* CaIn2Ga2 [I4/mmm]: PBEsol DOS near E_F (about ±0.2 eV) 0.286 states/eV per atom
* CoPt4Ni4 [I4/mmm]: r²SCAN DOS near E_F (about ±0.2 eV) 0.988 states/eV per atom, electron spin polarization in an energy window around E_F -63.82 %, max. atomic spin moment m_s 2.145 Bohr magnetons
* TiNb [P4/nmm]: r²SCAN DOS near E_F (about ±0.2 eV) 1.565 states/eV per atom, mean Fermi speed 3.446 10⁵ m/s
* CaYZn4(100) surface [Immm], t_film = 8.8 Å: HSE06 DOS near E_F (about ±0.2 eV) 0.689 states/eV per atom
* Y2GeSb, (001) slab, ca. 8 Å thick, in the ordered crystal's own setting: GAM DOS near E_F (about ±0.2 eV) 0.625 states/eV per atom
* YNi2Cu4 [I4/mmm]: LDA DOS near E_F (about ±0.2 eV) 0.504 states/eV per atom
* ScNi2Sb [P63/mmc]: PBEsol DOS near E_F (about ±0.2 eV) 0.656 states/eV per atom, Voigt–Reuss–Hill shear modulus 66.02 GPa, isotropic Young's modulus in the Voigt–Reuss–Hill (VRH) scheme 171.1 GPa, elastic constant C11 250.9 GPa, elastic constant C12 123.0 GPa, elastic constant C13 84.93 GPa
* HfFeRhAl(110) surface [F-43m], t_film = 4.3 Å: PBEsol+SOC DOS near E_F (about ±0.2 eV) 0.970 states/eV per atom, max. atomic spin moment m_s 1.300 Bohr magnetons, max. abs. orbital moment on a single atom 0.058 Bohr magnetons
* Ta2NbSi2(100) surface [P4/mbm], t_film = 13.4 Å: LDA DOS near E_F (about ±0.2 eV) 0.611 states/eV per atom
* ZrNi2In5(100) surface [I4/mmm], t_film = 4.3 Å: r²SCAN DOS near E_F (about ±0.2 eV) 0.819 states/eV per atom
* YNi4GaAl2(11-20) surface [R-3m], t_film = 4.0 Å: HISS DOS near E_F (about ±0.2 eV) 0.540 states/eV per atom
* Y2RuFe3(10-10) surface [P63/mmc], t_film = 8.7 Å: r²SCAN DOS near E_F (about ±0.2 eV) 0.750 states/eV per atom, electron spin polarization in an energy window around E_F -40.17 %, max. atomic spin moment m_s 2.969 Bohr magnetons